DFT-HSE06 predicts that AgY₂NaSe₄ (P2/m) (uniaxial strain ∥ [010]: -1%) has a maximum distance from Se to its first-shell neighbors of 3.001 Å and a mean strain normal to the load axis of 0.298 %. DFT-r2SCAN predicts that TiAgNaRb₂Se₄ (C222) (pressure: 2 GPa) has a maximum distance from Se to its first-shell neighbors of 2.749 Å and a volumetric strain of -8.489 %.